Computed values

Q: What does PBEsol give for In2IrLa [Cmcm, no. 63]?
A: The density of states within about 0.2 eV of the Fermi energy is 0.592 states/eV per atom.

Task: estimate the PBEsol result for VZr3 [Cmcm, no. 63].
Answer: density of states within about 0.2 eV of the Fermi energy 1.249 states/eV per atom

Task: estimate the vdW-DF-C09 result for IrFe3N [Pm-3m, no. 221].
Answer: density of states within about 0.2 eV of the Fermi energy 1.058 states/eV per atom, spin polarization around the Fermi energy -15.31 % and largest local magnetic moment (spin contribution) 2.166 μ_B

Q: What does revTPSS give for NbCrN [P4/nmm] (+1.6% biaxial strain in the (100) plane, other dimensions held)?
A: The density of states within about 0.2 eV of the Fermi energy is 0.380 states/eV per atom.

Task: estimate the HSE06 result for Ag2Cu3 [R-3m].
Answer: density of states within about 0.2 eV of the Fermi energy 0.235 states/eV per atom

Task: estimate the LDA result for MnBiCu2Se4 [I-42m, no. 121].
Answer: density of states within about 0.2 eV of the Fermi energy 0.371 states/eV per atom, spin polarization around the Fermi energy 92.15 % and largest local magnetic moment (spin contribution) 3.805 μ_B

Task: estimate the LDA result for MoTa2Se4Te2 [P3m1, no. 156] (+1.5% biaxial strain in the (0001) plane).
Answer: density of states within about 0.2 eV of the Fermi energy 0.643 states/eV per atom

Task: estimate the r2SCAN result for BiAu3Se4 [C2/m, no. 12].
Answer: density of states within about 0.2 eV of the Fermi energy 0.243 states/eV per atom

Task: estimate the WC result for Fe3Mn [P4/mmm, no. 123].
Answer: density of states within about 0.2 eV of the Fermi energy 1.028 states/eV per atom, avg. Fermi velocity vF 2.507 10⁵ m/s, spin polarization around the Fermi energy 42.17 % and largest local magnetic moment (spin contribution) 2.280 μ_B

Task: estimate the HSE06 result for Ni2Fe3 [P4/mmm, no. 123] (-0.8% uniaxial strain along [100]).
Answer: density of states within about 0.2 eV of the Fermi energy 0.444 states/eV per atom, spin polarization around the Fermi energy -57.58 % and largest local magnetic moment (spin contribution) 3.205 μ_B
Experiment gives unstrained Fe0.6Ni0.4 (alloy, Fm-3m) an ordered moment of 2.44 μB (polycrystal, for Fe, 298 K, disordered, neutron scattering).

Task: estimate the PBEsol result for In2Co2Y3La [Cm, no. 8] (+1% biaxial strain in the (001) plane).
Answer: density of states within about 0.2 eV of the Fermi energy 0.733 states/eV per atom, strain energy 1.367 meV/atom and half-trace of the in-plane stress tensor (compression negative) 0.977 GPa

Task: estimate the HSE06 result for delta-tungsten mononitride (+3% uniaxial strain along [0001]).
Answer: density of states within about 0.2 eV of the Fermi energy 0.452 states/eV per atom, avg. Fermi velocity vF 8.148 10⁵ m/s, strain energy 14.29 meV/atom and applied uniaxial stress (σ > 0 for tension) 16.57 GPa

Task: estimate the LDA result for In4HgPd [P4/mmm, no. 123].
Answer: density of states within about 0.2 eV of the Fermi energy 0.340 states/eV per atom, Hill-averaged shear modulus GH 21.19 GPa, isotropic Young's modulus in the Voigt–Reuss–Hill (VRH) scheme 57.84 GPa, stiffness matrix element C11 102.8 GPa, stiffness matrix element C12 58.89 GPa and stiffness matrix element C13 58.49 GPa

Q: What does HISS give for PdTa [P4/nmm, no. 129]?
A: The density of states within about 0.2 eV of the Fermi energy is 0.330 states/eV per atom, the avg. Fermi velocity vF is 6.476 10⁵ m/s, the Hill-averaged shear modulus GH is 97.80 GPa, the isotropic Young's modulus in the Voigt–Reuss–Hill (VRH) scheme is 257.4 GPa, the stiffness matrix element C11 is 317.4 GPa and the stiffness matrix element C12 is 218.5 GPa.

Q: What does PBEsol give for AlAgF6 [R-3] (remark: doubtful: a missing or small moment may come from starting with too little spin, or none)?
A: The density of states within about 0.2 eV of the Fermi energy is 1.312 states/eV per atom.

Task: estimate the r2SCAN result for Al5Ni2Hf [I4/mmm, no. 139] (-4.5% biaxial strain in the (001) plane).
Answer: density of states within about 0.2 eV of the Fermi energy 0.254 states/eV per atom, strain energy 53.39 meV/atom and half-trace of the in-plane stress tensor (compression negative) -14.26 GPa